Q: What does HISS give for the (101) surface of Ru5TiSi4 (space group P4/mmm) (8.6 Å thin film) (remark: doubtful: it includes the strain energy of another functional's geometry)?
A: The surface energy is 2.95 J/m2.

Task: estimate the SCAN+rVV10 result for the (11-20) surface of PbMgSSe (space group P-6m2) (8.0 Å thin film) (remark: doubtful: it includes the strain energy of another functional's geometry).
Answer: surface energy 0.38 J/m2

Q: What does LDA give for Ge_Sn in a sheet of PtSnO4 (16.7% Ge-doped)?
A: The computed widest gap near the Fermi level is 1.997 eV and the computed gap between filled and empty levels is 1.997 eV.

Task: estimate the HSE result for RbLaS2 (space group R-3m).
Answer: computed smallest direct gap 3.801 eV

Task: estimate the HSE result for ordered Cd0.6Hg0.4S (space group Imm2).
Answer: density 5.794 g/cm³, mean distance to the nearest neighbour 2.554 Å, lattice constant a 4.177 Å, lattice constant b 20.87 Å, lattice constant c 5.909 Å and mean distance from S to its 4 nearest neighbours 2.558 Å

Q: What does HSEsol give for Nb substituting for Ta in ZrTiTa2Si8 (space group C2) (1 in 6)?
A: The density of states within about 0.4 eV of the Fermi level is 0.333 states/eV per atom.

Task: estimate the SevenNet-0 (machine-learned potential) result for Ni3Fe2Mn (space group P4/nmm) (remark: without LO-TO splitting).
Answer: highest zone-center phonon 275 cm-1

Q: What does LDA give for a sheet of TaMoS2Te2 (space group Pm) (1 layer) (remark: doubtful)?
A: The work function is 5.05 eV.

Q: What does r²SCAN give for Ni_Ru (q = 0) (next to 1 Ni, 5 Ru and 7 Ta) in NiRu6Ta5 (space group Immm) (24-atom simulation cell)?
A: The density of states within about 0.4 eV of the Fermi level is 0.596 states/eV per atom.

Task: estimate the GGA-PBEsol result for F substituting for O (next to 2 Sn) in Ba3ScSn2O9 (space group P-3m1) (1 in 18).
Answer: substitution energy -2.70 eV

Q: What does LDA give for HgNaF3 (space group R3c) (remark: doubtful: it includes the strain energy of another functional's geometry)?
A: The formation energy is -2.07 eV/atom.

Q: What does GGA-PBEsol give for Bi_Te in AlCuSTe (space group Cc) (1/8 substitution)?
A: The net spin moment of the cell is 0.989 μB and the largest spin moment on one atom is 0.170 μB.

Q: What does GGA-PBEsol give for V_Mn (q = 0) (site 2 of 3) in Mn5O8 (space group R-3m) (26-atom simulation cell)?
A: The density of states within about 0.4 eV of the Fermi level is 0.284 states/eV per atom, the spin polarisation near the Fermi level is -56.72 %, the net spin moment of the cell is 27 μB and the largest spin moment on one atom is 3.916 μB.

Q: What does MS-PBEl give for Ga_Sb (q = 0) (next to 1 Ga and 3 In) in Ga3In3As4Sb2 (space group Pm) (24-atom simulation cell)?
A: The computed gap between filled and empty levels is 0.000 eV.

Task: estimate the GGA-PBEsol result for Pd_Sb (q = 0) (4-fold site) in Pd4MgBa2Sb3 (space group P-4m2) (30-atom simulation cell).
Answer: density of states within about 0.4 eV of the Fermi level 0.523 states/eV per atom

Q: What does HSE give for Pd_Zn in ilmenite-type zinc metatitanate (space group R-3) (1/8 substitution)?
A: The computed widest gap near the Fermi level is 2.887 eV, the computed gap between filled and empty levels is 2.887 eV, the net spin moment of the cell is 2 μB and the largest spin moment on one atom is 1.387 μB.
Experiment gives undoped ZnTiO3 (R-3) a band gap of 3.1 eV.